Computed values

stannite Cu2ZnGeS4 (space group I-42m) by PBEsol -> calculated energy gap 0.44 eV [measured: band gap = 2.25 eV (stannite, 300 K, direct)]
AuMgRuTa (space group F-43m, no. 216) by HSE03 -> calculated energy gap 0.00 eV
Ba2F2O2Pd (space group I4/mmm, no. 139) by r2SCAN -> calculated energy gap 0.00 eV
MgTiBr6 (space group R-3) by evGW0@r2SCAN -> calculated energy gap 3.13 eV
Cd2GeSe4 (space group I-4) by MS1 -> calculated energy gap 1.41 eV
CsOsBr6 (space group R-3m) by N12-SX -> calculated energy gap 1.31 eV
C6H7N3O3 (space group P21/c) by LDA -> calculated energy gap 3.00 eV
C10H10Br4 (space group P21/c, no. 14), under 4 GPa pressure by rVV10 -> calculated energy gap 2.32 eV
AlFe3V2 (space group P4/mmm, no. 123) by PBEsol+SOC -> calculated energy gap 0.00 eV
C14H14N4O4 (space group P-1), +4.5% biaxial strain in the (100) plane by GAM -> calculated energy gap 1.68 eV
Al2AsGa2Sb3 (space group Pmm2, no. 25), ordered Pmm2 structure by rSCAN -> calculated energy gap 0.48 eV
Cd4Cu2La3 (space group C2/m, no. 12) by vdW-DF3-opt2 -> calculated energy gap 0.00 eV